{"formula": "P-3m1 Pt2Al3(01-12) with 15.9 O atoms per nm², deposited at random and annealed", "case": "averaged over 2 configurations, surface cell area 151 Å²", "xc": "r2SCAN", "d(Al–O), mean over bonds between added atoms and substrate [Å]": 1.80, "d(Pt–O), mean over bonds between added atoms and substrate [Å]": 2.12}
{"formula": "fluorite AuAl2(110) with 16.3 O atoms per nm², deposited at random and annealed", "case": "averaged over 2 configurations, surface cell area 153 Å²", "xc": "r2SCAN", "remark": "the bare face reconstructs in this cell", "d(Al–O), mean over bonds between added atoms and substrate [Å]": 1.81}
{"formula": "Al-terminated C2/m CuAl(001) with one adsorbed O atom per cell", "case": "cut with its top layer 0.22 Å above the next (Al) layer, termination variant 1, 146 Å² surface cell, cell with β = 125°", "xc": "r2SCAN", "remark": "the bare face reconstructs in this cell", "d(Al–O), mean over bonds between added atoms and substrate [Å]": 1.84}
{"formula": "Os₂Al₃-structured Ru₂Al₃(110) dosed with 7.7 O atoms per nm² at random positions and annealed", "case": "averaged over 2 configurations, surface cell area 155 Å²", "xc": "r2SCAN", "d(Al–O), mean over bonds between added atoms and substrate [Å]": 1.79, "d(Ru–O), mean over bonds between added atoms and substrate [Å]": 2.17}